Simulation summary

| Compound | Space group | Case | Theory | Remark | Total spin magnetic moment of the cell [Bohr magnetons] | Maximum spin magnetic moment on a single atom [Bohr magnetons] |
|---|---|---|---|---|---|---|
| Hf2TiGeO8 | Pmmm | neutral O vacancy (next to 1 Hf and 2 Ti), 36-atom cell | mBEEF | doubtful | 0.444 | 0.502 |